Calculated properties

Calculations on the magnesium cadmium zinc telluride MgCdZn2Te4 (I-42m) with GW (G₀W₀@r2SCAN) yield a theoretical energy band gap of 2.63 eV.

With r2SCAN+rVV10, we obtain for Yb3SbIBr2 (P4/mmm) a theoretical energy band gap of 0.00 eV.

Calculations on Pd2IrO6 (Pnnm) with hybrid DFT (HSE06) yield a theoretical energy band gap of 0.00 eV.

Calculations on C2H8N2S2Zn2 (Pbca) with r2SCAN+rVV10 yield a theoretical energy band gap of 3.67 eV.

Calculations on NH4CsBr2 (I41/amd) with DFT (r2SCAN) yield a theoretical energy band gap of 4.56 eV.

Calculations on CsSrCo2Br8 (P-1) with hybrid DFT (HSE06) yield a theoretical energy band gap of 1.01 eV.

With GW (G₀W₀@HSE06), we obtain for CdIn4As4Se (R3m) a theoretical energy band gap of 0.51 eV.

With hybrid DFT (HSE06), we obtain for C15H10N4 (P-1) a theoretical energy band gap of 1.40 eV.

Calculations on Ca2InSn3 intermetallic (Cmmm) with DFT (r2SCAN) yield a theoretical energy band gap of 0.00 eV.

Calculations on the cadmium arsenide CdAs (Pbca) with hybrid DFT (HSE06) yield a theoretical energy band gap of 0.63 eV.

With hybrid DFT (HSE06), we obtain for the magnesium nickel silicide MgNiSi (I4/mmm) a theoretical energy band gap of 0.00 eV.

Calculations on CaMg8Pd4 intermetallic (I4/mmm) with DFT (r2SCAN) yield a theoretical energy band gap of 0.00 eV.

With hybrid DFT (HSE06), we obtain for CaP2N4 (Cc) a theoretical energy band gap of 5.00 eV.

Calculations on Ba2Sr2Y2Cu6O13 (Fmm2) with DFT (r2SCAN) yield a theoretical energy band gap of 0.35 eV.

With hybrid DFT (HSE06), we obtain for the calcium zinc arsenide CaZn2As2 (P-3m1) a theoretical energy band gap of 1.29 eV.

With hybrid DFT (HSE06), we obtain for zircon-type YAsO4 a theoretical energy band gap of 6.11 eV.

Calculations on the francium cobalt oxide Fr2CoO3 (Cmcm) with hybrid DFT (HSE06) yield a theoretical energy band gap of 3.00 eV.

With DFT (r2SCAN), we obtain for Mg4ZrPd5 intermetallic (P4/mmm) a theoretical energy band gap of 0.00 eV.

Calculations on the platinum aluminum oxide PtAlO2 (P63/mmc) with hybrid DFT (HSE06) yield a theoretical energy band gap of 0.00 eV.

With GW (G₀W₀@HSE06), we obtain for VSbO4 (I41md) a theoretical energy band gap of 2.14 eV.

Calculations on CaAsN (P21/m) with hybrid DFT (HSE06) yield a theoretical energy band gap of 0.00 eV.

Calculations on GdZnAlGe2 (P3m1) with DFT (r2SCAN) yield a theoretical energy band gap of 0.00 eV.

With DFT (r2SCAN), we obtain for LiHfPdIn intermetallic (F-43m) a theoretical energy band gap of 0.65 eV.

With hybrid DFT (HSE06), we obtain for the copper iron sulfide Cu4FeS4 (I-42m) a theoretical energy band gap of 0.00 eV.